Simulation summary

When W in place of one Ir atom in the top plane of the Ir(111) surface is calculated with rev-vdW-DF2, the height h of W above the top atoms of the bare surface is -0.02 Å, the Δr(W) relative to the lattice site is 0.02 Å, the shortest W–Ir distance is 2.64 Å, the W Bader charge is 1.10 e and the maximum displacement of the host atoms is 0.04 Å.

When the ZrSi2(021) slab with one W atom substituted at the Zr site 4.6 Å below its Si-terminated surface (axes c < a < b) is calculated with rev-vdW-DF2, the height h of W above the top atoms of the bare surface is -4.65 Å, the Δr(W) relative to the lattice site is 0.08 Å, the shortest W–Si distance is 2.64 Å, the W Bader charge is 0.28 e and the maximum displacement of the host atoms is 0.11 Å.

We ran rev-vdW-DF2 on W in place of one Mo atom 2.3 Å below the stepped Mo(321) surface and found that its height h of W above the top atoms of the bare surface is -2.33 Å, its Δr(W) relative to the lattice site is 0.00 Å, its shortest W–Mo distance is 2.56 Å, its W Bader charge is 0.01 e and its maximum displacement of the host atoms is 0.03 Å.

When a single tungsten solute atom on a substitutional site 1.2 Å below the (110) surface of copper is calculated with rev-vdW-DF2, the height h of W above the top atoms of the bare surface is -1.11 Å, the Δr(W) relative to the lattice site is 0.05 Å, the shortest W–Cu distance is 2.54 Å, the W Bader charge is 0.51 e and the maximum displacement of the host atoms is 0.12 Å.